crystal  symmetry  system  functional  remark  result
NiSi2  Fm-3m  H trapped at a vacancy of Si, H next to 1 Ni and 1 Si  RPBE on rescaled r²SCAN geometries  not checked against measurements  Eb of interstitial H to the vacancy (no ZPE, Eb > 0 for attraction) 1.18 eV; vacancy trap binding energy for the hydrogen interstitial (attraction positive, r2SCAN ZPVE included) 1.13 eV
amorphous Ga-Zn oxide (Ga:Zn = 1:2)  -  Zn atom (bonded to 5 O; 2.16 Å from the defect) at an O vacancy holding two H (charge +2; as one H on metal and a hydroxyl; the missing O was bonded to 1 Ga and 3 Zn; nearest metals Zn at 1.7 Å, Zn at 2.0 Å, Zn at 2.9 Å, Ga at 3.0 Å and Zn at 3.1 Å)  LAK on r²SCAN geometries  such values missed their lab check; a learned potential made the glass; includes a lasting rearrangement of the glass  nuclear quadrupole coupling constant C_Q of ⁶⁷Zn 17.9 MHz
InGaZnO₄ (amorphous)  -  one Ar atom, energetically preferred site in one glass model, centered 2.1 Å from the nearest atom of the unperturbed network, closest approach Ar–O at 2.70 Å, guest at rest  r²SCAN+rVV10  a learned potential made the glass; bonds of the glass change  Bader atomic charge Q(Ar) -0.03 e; maximum atomic displacement of the glass 0.92 Å; strain energy of the glass network 0.86 eV; residual strain energy E_strain after removing the gas 0.07 eV
β-Si₃N₄ (0001) facet functionalized with NH₂ at 6.0/nm² and NH at 6.0/nm²  -  C atom (in a molecule with no bond to the surface; bonded to 3 H and C; one of 4 alike) of intact adsorbed Hf(NEtMe)4, θ = 0.67 nm⁻²  r²SCAN+rVV10  -  d(C–H) 1.09 Å; interatomic distance between bonded C atoms 1.53 Å; height along the surface normal, measured from the adsorbate-free slab's topmost heavy atom 7.6 Å
dried amorphous SiO2, with strained, exposed Si and 1.4 free OH per nm²  -  O atom (bonded to C and Si; one of 2 alike) of intact adsorbed SiPh(OMe)3, coverage 0.69 per nm²  r²SCAN on r²SCAN+rVV10 geometries  one small patch, and a learned potential made the glass; the surface is metastable, as it has a lower form; at best metastable, as a reacted form is lower  ground-state Bader charge of O -1.40 e; QTAIM charge of O in the presence of the core hole, including the hole's charge -0.78 e; increase in the adsorbate's Bader electron population with the core hole (an overestimate of the charge transfer) 0.07; range of initial-state O 1s core-level shifts among like atoms (max − min) 0.18 eV
one additional B atom incorporated in an amorphous W₂N matrix  -  in one cell, at the highest saddle of the easiest endless path, with nearby atoms W 1.99, W 2.09, W 2.16, W 2.21 Å away  r²SCAN  a learned potential made the glass; no mode is imaginary here, as the unstable one also moves the host  frequency of the lowest of three localized B vibrations with the host held fixed 76 cm^-1; ν2 of B (fixed host, ν1 ≤ ν2 ≤ ν3) 678 cm^-1; highest of the three B vibrational frequencies with host atoms fixed 886 cm^-1
AlN  -  hafnium substitutional on aluminum complexed with a sulfur substitutional on nitrogen (Hf_Al–S_N), net charge 0, S = 1 spin state, roughly trigonal (C_3v)  PBEsol on HSE06 geometries  -  N↑ − N↓ summed over all Al atoms 0.57 electrons; N↑ − N↓ summed over all Hf atoms 0.80 electrons; N↑ − N↓ summed over all N atoms 0.46 electrons; N↑ − N↓ summed over all S atoms 0.18 electrons
W(110) with 0.9 F/nm² on the terrace  -  etch step *WOF2 + *F → WOF3(g) (the W is an adatom, and takes F from the terrace), surface unit cell of 1.13 nm²  RPBE//r²SCAN+rVV10  not checked against measurements; the open-shell product is less sure; the saddle may be that of another motion  highest overall barrier between any state and a later state, with the desorption step counted 3.08 eV
prereaction complex for gas-phase formation of Ta(CH₃O)₂(NH₂)₃ and CH₃OH from Ta(CH₃O)₃(NH₂)₂ and NH₃ by protonolysis  -  multiplicity = 1  PBE0-D3(BJ)//ωB97X-D3(BJ)  not checked against measurements  ΔH(298 K) relative to separated reactants -36.3 kJ/mol
In vacancy near the In-terminated InP(001)/Al₂O₃ interface  -  9.4 Å into the InP from interface 2, the lower cation-terminated (001) face of InP against Al2O3, at a site bonded to 4 P  HSE  one site in one model; the defect moves or rebonds away from this site  net spin polarization N↑ − N↓ in charge state 0 1 Bohr magnetons; shortest P–P internuclear distance across the vacancy with defect charge q = 0 2.26 Å; highest Hirshfeld atomic spin density, on In, q = 0 0.26 Bohr magnetons
cassiterite (SnO₂)  -  Ptᵢ migration, path: the lowest for long-range travel along one line, charge +2  HSE  not checked against measurements  migration energy barrier 1.08 eV; ΔVm (> 0 if the migration barrier rises under compression) -0.1 Å^3; dE_m/dε for in-plane biaxial strain, (001) plane (ε > 0 in tension) -27 meV/%; change in migration barrier per unit tensile strain, uniaxial stress along [100] -6 meV/%
reaction MoF₅* → MoF₄* + F* on Si-terminated Mo₃Si(110) precovered with 3.0 N(CH₃)₂ per nm²  -  1.35 nm² surface supercell  RPBE//rev-vdW-DF2  the layer rearranges into a higher form than its reference, and a lower one may exist  activation energy (Ea) relative to the adsorbed reactant state 0.19 eV; ETS relative to the gas-phase reactant -0.68 eV; coverage-induced shift of the transition-state energy from its clean-surface value, both relative to the gas phase 0.69 eV
bare (110)-oriented NiAl surface  -  ordered monolayer of the amine C4H11N (R-NH2 → RNH2*, R = butyl), coverage 3.46 molecules nm⁻², 2 per surface cell  r²SCAN+rVV10 on rev-vdW-DF2 geometries  this kind of calculation missed its lab check; such changes were mostly too negative  WF shift vs. uncoated substrate -2.60 eV
hydroxylated monoclinic HfO2(-111), with 2.3 terminal OH and 2.3 bridging OH per nm²  -  reaction O-H* + TiF4 → O-TiF3* + HF (first ligand exchange), 1.31 nm² cell  r²SCAN+rVV10  -  ZPE correction to the activation energy relative to the adsorbed state -0.09 eV; change in zero-point energy from the separated reactants to the transition state -0.03 eV; ZPE correction to the pre-reaction adsorption energy 0.05 eV; ZPE(separated products) − ZPE(separated reactants) -0.04 eV
amorphous 10:1:1 indium-gallium-zinc oxide  -  In atom (bonded to 6 O; to 5 O without the defect; 2.69 Å from the defect) at interstitial H (charge -1; as a hydroxyl; nearest metals In at 2.5 Å, In at 2.6 Å, In at 2.7 Å, In at 2.7 Å and In at 3.0 Å)  r²SCAN  not checked against measurements; a learned potential made the glass; it may ionize in a larger cell; metals trap two of the electrons, and in HSE06 such forms are almost never as stable as charge +1; includes a lasting rearrangement of the glass; without the cell's charged background, about 0.2 eV higher per unit of positive charge; with the core hole its sign may differ  initial-state ΔBE(In 1s) vs. the In mean in the defect-free film 0.02 eV; ΔEB(In 1s, initial state) with respect to the same site in the defect-free cell 0.18 eV
the gas-phase dissociative electron attachment e⁻ + SbH2(NEt2) → SbH2⁻ + NEt2  -  -  B2GP-PLYP-D3(BJ)//ωB97X-D3(BJ)  not checked against measurements  thermochemical reaction threshold ΔE(0 K) 0.77 eV
(110) surface of germanium with one H atop every top-layer Ge atom  -  etch step (*Ge)(*GeH)GeH2 + H(g) → (*GeH)GeH3 + *Ge• (H• breaking the Ge-Ge back bond; once the site has reacted with 1 H2), surface unit cell of 1.36 nm²  r²SCAN+rVV10  not checked against measurements  reaction energy from the separated reactants to the product -1.46 eV
interstitial Ni in a-SiCN:H with 21 at.% H  -  q = 0, mean over supercells  r²SCAN  the glass is a bond-switching model  Bader charge of Ni at the migration saddle point 0.10 e; net spin moment at the transition state of migration 0.0 Bohr magnetons; first-neighbor distance of Ni at the saddle point for migration 1.86 Å; elastic strain energy of the glass network at the migration transition state -0.62 eV
hexagonal 2H-MoSe₂ (P63/mmc) with Se sites 2.08% occupied by Br (6.7×10²⁰ dopants/cm³)  -  bulk layered host at its undoped r2SCAN+rVV10 lattice constants, regularly spaced neutral dopants, without spin-orbit effects  TASK on r²SCAN+rVV10 geometries  not checked against measurements; its carriers are neither clearly free nor bound  computed centre of gravity of the majority-spin impurity band in the band gap above the top of the valence band 1.17 eV; computed offset from the valence band maximum to the bottom of the majority-spin in-gap dopant band 0.98 eV; computed E_top − E_VBM of the majority-spin in-gap impurity band 1.26 eV; occupied fraction of the impurity-derived majority-spin gap states 48 %; dopant (Br) contribution to the spin-majority defect band in the gap 6 %; weight of the majority-spin in-gap impurity band on the neighbors of Br 59 %
MoN  Pnma  iridium diffusing by the vacancy mechanism, substituting for Mo, with an Mo vacancy partner, cell setting b < c < a  r²SCAN  this method missed its lab check; the perfect host can distort, which makes this less sure  Q at fixed vacancy concentration 2.12 eV
ZrCl4 adsorbed on fluorinated wurtzite ZnO(0001), with 5.6 bridging F per nm²  -  coverage 0.92 per nm², intact  rev-vdW-DF2//r²SCAN+rVV10  not checked against measurements; the slab has an unscreened polarization field; at best metastable, as a reacted form is lower in r2SCAN+rVV10; a bond of the surface opens  electronic adsorption energy ΔE_ads, exothermic negative -2.53 eV
Si_i point defect near the SiO₂-on-Si₃N₄ interface  -  in a-Si₃N₄, 6.6 Å from interface 2, bonded to 4 N when q = +4 and to 1 H + 2 N + 1 Si when q = -2  HISS  one site in one model; its rebonding leaves an atom further out short of a bond; the defect moves or rebonds away from this site; not converged with the cell's size; the same calculation in HSE06 missed its lab check  E(+2/0) − EV, with EV of amorphous Si₃N₄ 2.48 eV
aqueous conversion of [CeCl2(OH)(H2O)4]⁺ (pentagonal bipyramidal, singlet) to [CeCl2(OH)(H2O)5]⁺ (dodecahedral, singlet)  -  mass-balanced with liquid-phase water  LC-ωPBE-D3(BJ)/SMD//B3LYP-D4 with no outer waters  not checked against measurements  standard-state Gibbs free energy change (25 °C) 15.7 kJ/mol
GaN  -  manganese substitutional on gallium complexed with an interstitial beryllium atom (Mn_Ga–Beᵢ), charge +1, Cs symmetry, local vibrational mode: the highest of 7  RPBE at r²SCAN's lattice  -  harmonic wavenumber 875 cm^-1
N substituting for O near the a-Al₂O₃/a-In₃GaZn₂O₈ interface  -  0.1 angstroms inside the In₃GaZn₂O₈ (amorphous) from interface 1  HSE  one site in one model; one charge is only metastable; the glass itself may hold the carrier; includes a wider rearrangement of the stack; its depth differs with its charge; this method missed its lab check  E(+2/+1) − EV, with EV of amorphous In₃GaZn₂O₈ 2.51 eV
initially bare Cu2O(111), after replacing 2.4 O per nm² by 2 Cl each  -  removal of one surface atom as CuCl(g), 1.24 nm² cell  r²SCAN+rVV10  not checked against measurements; a rebuilt layer, which a real surface needn't reach; an upper bound; its electronic state is in doubt  removal energy at the easiest site found, with any ligands taken from the surface 3.15 eV
Ga₃AlP₄  P4̄3m  hafnium substitutional on aluminum (Hf_Al), atomically ordered alloy  HSE  this method missed its lab check  highest stable charge state 1 e
SiH3 adsorbed on Co/Si-terminated CoSi(100) precovered with 1.9 (EtCp) per nm²  -  1.56 nm² cell  rev-vdW-DF2  this method missed its lab check on clean surfaces  formation energy referenced to gas-phase SiH₄ and H₂ -1.31 eV
amorphous In-Ga oxide (In:Ga = 1:2)  -  O atom (bonded to 1 In and 2 Ga; 3.00 Å from the defect) at an O vacancy (charge 0; the missing O was bonded to 1 In and 3 Ga; nearest metals Ga at 1.6 Å, Ga at 1.7 Å, Ga at 2.3 Å, In at 2.7 Å and Ga at 3.2 Å)  LAK on r²SCAN geometries  such values missed their lab check; a learned potential made the glass  ¹⁷O QCC (C_Q) 4.81 MHz
F diffusion along the Σ7 (321)[-111] symmetric tilt grain boundary in bcc Mo  -  -  r²SCAN  this method missed its lab check  activation energy for diffusion along [1̄11] (including any defect formation energy) 0.46 eV; activation energy for diffusion along [14̄5] (including any defect formation energy) 2.57 eV; activation energy in the easiest direction minus the bulk value -0.11 eV; Qgb,min − Q_bulk + E_seg -2.80 eV
GaAs  -  interstitial manganese atom (Mnᵢ), defect conc. 1E20/cm3, q = +2, 5 unpaired e⁻, excl. free-carrier scattering  HSE06 (partly with r²SCAN force constants) + T-matrix and Boltzmann transport  the same calculation in r2SCAN missed its lab check on dopants that give free carriers; the defect's scattering is probably a little low; leaves out scattering by the defect's spin or reorientation  lattice contribution to the thermal conductivity at 200 K 45.4 W/m-K; lattice contribution to the thermal conductivity at 400 K 24.5 W/m-K; lattice contribution to the thermal conductivity at 600 K 16.7 W/m-K
a Si dangling bond (backed by two C and one N) near the interface of nitrided SiO2 on 4H-SiC(11-20)  -  0.6 Å into the 4H-SiC from interface 1, total charge 0, reaction: Si-H + NH3 → Si-NH2 + H2  HISS  one path at one site in one model; the bonds that change differ from those named; not checked against measurements  saddle-point energy measured from the neutral passivated site and a gas-phase NH₃ molecule at infinite separation 1.79 eV